{"compound": "(10-11)-oriented hexagonal ZrO surface", "space_group": "P-62m, hexagonal", "system": "7.8 Å thick film", "method": "LDA", "remark": "doubtful: it includes the strain energy of another functional's geometry", "specific surface energy [J/m^2]": 1.95}
{"compound": "Cs3CdH5", "space_group": "I4/mcm", "system": "Cu substituting for Cd, 1 in 4", "method": "r2SCAN+rVV10", "total spin magnetic moment of the cell [μ_B]": 0.964, "maximum atom-resolved spin moment [μ_B]": 0.364}